Computed values

Calculations on orthorhombic SeBr3Cl [Pmn2_1] with HSE06 yield a computed VBM–CBM gap of 2.25 eV.
Calculations on monoclinic Zr2YCa3N6 [C2/m] with r2SCAN yield a computed VBM–CBM gap of 0.00 eV.